Simulation summary

When AgOsF$_{6}$ in R$\bar{3}$, #148 is calculated with r²SCAN, the average partial charge on silver by Bader partitioning is 0.90 e, the average partial charge on osmium by Bader partitioning is 2.74 e and the average partial charge on fluorine by Bader partitioning is -0.61 e.
We ran r²SCAN on Mg$_{3}$Pt$_{3}$Zn$_{2}$ in Immm, #71 and found that its modulus of rigidity is 56.4 GPa, its Young's modulus E is 147 GPa, its ν is 0.31, its density is 10.8 g/cm³, its B is 127 GPa and its universal anisotropy index A^U is 1.1.
When LaAgIn$_{2}$ in Cmcm, #63 is calculated with r²SCAN, the La 5d orbital occupancy per atom is 2.2, the normalized first moment of the occupied La 5d projected density of states about E$_{F}$ is -2.14 eV, the La 4f orbital occupancy per atom is 0.1, the normalized first moment of the occupied La 4f projected density of states about E$_{F}$ is -1.53 eV, the Ag 4d orbital occupancy per atom is 9.7 and the normalized first moment of the occupied Ag 4d projected density of states about E$_{F}$ is -5.19 eV.
When Sc$_{2}$AgAu$_{3}$ in P4mm, #99 is calculated with r²SCAN, the E$_{f}$ is -0.7 eV/atom.
When Sr$_{5}$Ag$_{2}$Sn in I4/mcm, #140 is calculated with r²SCAN, the (ρλ)_max (worst transport axis) is 52.5 ×10⁻¹⁶ Ω m².
When Hf$_{2}$ZrNiPd$_{3}$As$_{4}$ in Pm, #6 is calculated with r²SCAN, the mean atoms-in-molecules (AIM) basin volume for Hf is 13.8 Å^3, the mean atoms-in-molecules (AIM) basin volume for Zr is 13.8 Å^3, the mean atoms-in-molecules (AIM) basin volume for Ni is 13.4 Å^3, the mean atoms-in-molecules (AIM) basin volume for Pd is 17.9 Å^3 and the mean atoms-in-molecules (AIM) basin volume for As is 20.9 Å^3.
We ran r2SCAN+rVV10 shifted to the HSE06 gap on TaS$_{4}$ in C2/c, #15 and found that its long-wavelength index of refraction is 2.76, its clamped-ion dielectric permittivity ε(∞) is 7.60, its index of refraction n for 589 nm light is 3.31, its optical birefringence (λ → ∞) is 0.574, its birefringence Δn at 589 nm is 1.449 and its photon energy hν at the 1 per micron onset of direct absorption is 1.75 eV.
When Na$_{5}$AlO$_{4}$ (pentasodium aluminate) in Pbca, #61 is calculated with r²SCAN, the E$_{f}$ is -2.0 eV/atom.
We ran r2SCAN+rVV10 on SrCa2YSe4 in P2/m and found that its density of states at the Fermi level is 0.25 per eV per atom.
We ran r²SCAN on Dy$_{2}$Re$_{3}$Si$_{5}$ in P4/mnc, #128 and found that its E$_{f}$ is -0.6 eV/atom.
We ran r²SCAN on VRhAs in Pnma, #62 and found that its DOS effective mass m$_{d}$* of the conduction band is 1.5 m₀, its electron effective density of states (Nc) at 300 K is 4.8e+19 per cm³, its CB1–CB2 separation within the CBM spin channel is 0.08 eV, its hole eff. mass is 0.87 m₀, its m$_{h}$* (DOS) is 1.8 m₀ and its effective density of states at the valence band edge at 300 K is 5.9e+19 per cm³.
When Pd$_{2}$Zn$_{3}$ in R$\bar{3}$m, #166 is calculated with r²SCAN, the average partial charge on palladium by Bader partitioning is -0.52 e and the average partial charge on zinc by Bader partitioning is 0.35 e.